Computed values

ferroelectric orthorhombic HfO₂, complex of a C-on-O substitution and a Si-on-Hf substitution (C(O)–Si(Hf)), charge -1, spin 1/2, on the O site with 4 Hf at a mean 2.18 Å, about C1 symmetry, nucleus: Hf with 6 O at 2.04 to 2.35 Å and 1 C at 2.33 Å, 2.33 Å from the atom with the most spin; PBEsol on HSE06 geometries (remark: this charge is never the stable one; the electron may be partly the host's own; the isotropic part lacks core polarization); isotropic ¹⁷⁷Hf hyperfine coupling a: 62.8 MHz; axial ¹⁷⁷Hf hyperfine coupling b (A∥ = a + 2b): 9.86 MHz
ordered Hf₀.₅Zr₀.₅O₂ (Pc), complex of a F-on-O substitution and an Y-on-Hf substitution (F(O)–Y(Hf)), polar orthorhombic phase, Hf and Zr in alternate (001) planes, charge -1, spin 1/2, on the O site with 1 Hf and 2 Zr at a mean 2.11 Å, about C1 symmetry, nucleus: Hf with 7 O at 2.05 to 2.25 Å, 3.23 Å from the atom with the most spin; DD-PBE0 on HSE06 geometries (remark: hardly checked against measurements for such a metal; this charge is never the stable one; the isotropic part lacks core polarization); isotropic ¹⁷⁷Hf hyperfine coupling a: -7.52 MHz; axial ¹⁷⁷Hf hyperfine coupling b (A∥ = a + 2b): 3.31 MHz
hafnon (HfO₄Si), complex of a B-on-Si substitution and a P-on-Si substitution (B(Si)–P(Si)), charge +1, spin 1/2, about Cs symmetry, nucleus: Hf with 8 O at 2.06 to 2.32 Å, 2.32 Å from the atom with the most spin; PBEsol on HSE06 geometries (remark: the isotropic part lacks core polarization); isotropic ¹⁷⁷Hf hyperfine coupling a: -8.62 MHz; axial ¹⁷⁷Hf hyperfine coupling b (A∥ = a + 2b): -0.46 MHz